DFT results

compound & symmetry & system & theory & remark & electron effective mass [electron masses] \\
\hline
α-KrF2 & I4/mmm & at 0.5 GPa & r2SCAN+D3(BJ) & - & 1.04 \\
SrMg$_2$Sb$_2$O$_8$ & R-3 & - & HSE06 & - & 0.39 \\
NaCu$_2$VS$_4$ & P-42m & constrained to the NaCu$_2$VSe$_4$ lattice & r²SCAN & - & 2.84 \\
V$_2$WO$_8$ & Cmm2 & +1% biaxial strain in (001), no Poisson relaxation & r²SCAN & - & 0.89 \\
GaOBr & Pmmn & - & HSE06+D3(BJ) & - & 0.28 \\
Al2SnTe & I-42d & - & WC & doubtful & 0.16 \\
Na$_4$Y$_2$ScInSe$_8$ & C2/m & - & PBEsol & - & 0.16 \\
MgCuP & P4/nmm & - & HSE06 & - & 0.46 \\